double perovskite strontium nickel molybdate [I4/m] | LDA+U | net magnetic moment: 0.20 μB per atom